Calculated properties

second intermediate in the aqueous cleavage of the Si-O bond of Si(OH)3-OAs(OH)2 (a cluster model of arsenic-doped oxide) by water, 3 further explicit waters, in pure water, associative path; at this point: adduct / B3LYP-D4/C-PCM / Si–O distance to the leaving group 1.794 Å
polar orthorhombic (Pca21) Hf0.5Zr0.5O2 with Ba on 3.12% of the cation sites and compensating vacancies on 1.56% of the O sites, (111) film at +3% biaxial strain, one quasi-random Zr16Hf15BaO63 cell / DFT-LDA (remark: not checked against measurements) / lattice parameter a 5.278 Å / unit-cell edge b 5.066 Å / c 5.087 Å
Al(CH$_{3}$)$_{2}$I* on Al-terminated Al$_{3}$Ta(110) / detailed balance with unit sticking on RPBE//rev-vdW-DF2 (remark: the same calculation in rev-vdW-DF2 missed its lab check on binding energies; some starts fell apart, so it may be short-lived) / log10(k$_{des}$/s⁻¹) at 200 °C 11.8 / log10(k$_{des}$/s⁻¹) at 300 °C 12.8 / log10(k$_{des}$/s⁻¹) at 400 °C 13.6
diamond-cubic Ge [Fd-3m], S on Ge's site next to interstitial O, at the measured lattice, charge 0, C1 symmetry, atom: the defect's O, with 2 Ge as neighbours / r2SCAN meta-GGA / Ge–O–Ge bond angle 131 °
gas-phase elimination of an atomic chlorine anion from BHFCl⁻ to leave BHF / ωB97M-V//ωB97X-D3(BJ) (remark: not checked against measurements; the ion is at best metastable) / 0 K dissociation energy 1.47 eV
silicon monovacancy on the mixed silicon–yttrium termination of CrB-type YSi(001), without surface reconstruction / GGA-PBEsol (remark: the same calculation in r2SCAN missed its lab check on pure metals' adatoms; this ideal face wouldn't be stable in equilibrium) / barrier height for migration along the [100] direction 1.56 eV / E$_{f}$ + E$_{m}$, diffusion ∥ [100], stoichiometric, 300 °C 2.51 eV / migration energy E$_{m}$ for motion across [100] 2.36 eV / total activation energy of diffusion (E$_{form}$ + E$_{mig}$), direction perpendicular to [100], stoichiometric crystal at 300 °C 3.32 eV
gas-phase reaction MoBr(CO)3⁻ → Mo(CO)3⁻ + Br / ωB97M-V//ωB97X-D3(BJ) (remark: not checked against measurements; unsure, as CCSD(T) disagrees) / 0 K dissociation energy 5.30 eV
As-site-doped GaAs (F-43m) with 6.9×10²⁰ Te atoms per cm³ (3.12% of that sublattice), periodically repeated neutral dopants, lattice constants fixed at the undoped r2SCAN values, no SOC / HSE06 on r2SCAN geometries (remark: not checked against measurements) / band velocity at E$_{F}$ normalised to the undoped value after correction for band folding by the dopant array 1 / band-unfolding weight on the Fermi surface 98 % / site-projected band weight on Te (Fermi surface) 1.9 % / contribution of the replaced host atom to the band at the Fermi surface before doping 1.3 %
wurtzite ZnO containing 66.7 at.% magnesium relative to total cations, (0001) film, equibiaxial strain 0%, one SQS realization (Mg$_{32}$Zn$_{16}$O$_{48}$), single polarization domain / r2SCAN+rVV10 / clamped-ion contribution to the piezoelectric constant e33 -0.29 C/m2 / internal-relaxation part of the piezoelectric stress coefficient e33 1.95 C/m2 / clamped-ion elastic constant C33 271 GPa
amorphous In-Zn oxide (In:Zn = 1:3), O atom (neighbours Zn at 1.95 Å (which has 4 O), Zn at 1.99 Å (4 O), Zn at 2.00 Å (4 O), Zn at 2.02 Å (4 O); 2.69 Å from the defect) at interstitial H (charge 0; as H on metal; nearest metals Zn at 1.7 Å, Zn at 2.1 Å, Zn at 2.5 Å, Zn at 2.8 Å and Zn at 3.1 Å) / r2SCAN meta-GGA (remark: a learned potential made the glass; the structure isn't a minimum in HSE06; this form is never the stable one in HSE06) / A$_{iso}$(¹⁷O) -22.0 MHz / smallest-magnitude ¹⁷O A-tensor principal component -7.5 MHz / intermediate-magnitude principal value of the ¹⁷O hyperfine tensor -7.6 MHz / ¹⁷O hyperfine principal value (largest in magnitude) -50.9 MHz
gaseous Rh(CO)(N2), name: carbonyl(dinitrogen)rhodium / ωB97M-V//ωB97X-D3(BJ) / E(cation//cation) − E(cation//neutral) -0.17 eV / negative-ion energy change on relaxing from the neutral's geometry -0.15 eV
Si3Ge (P-4m2) with Al on 12.5% of the Ge sites (1.5×10²¹ cm⁻³), ordered alloy, periodic array of neutral dopants, at the undoped r2SCAN lattice, no spin-orbit coupling / LAK on r2SCAN geometries (remark: not checked against measurements) / energy shift of the top of the valence band on doping, with the cores of the host atoms lined up 0.186 eV / spectral weight retained by the valence band edge 94 % / VBM weight on Al 4.7 % / ΔE$_{CBM}$ (doped minus undoped, host cores aligned) 0.131 eV / spectral weight P$_{Km}$(k) of the conduction band edge state 90 % / percentage contribution of aluminum to the conduction band minimum (CBM) 2.2 %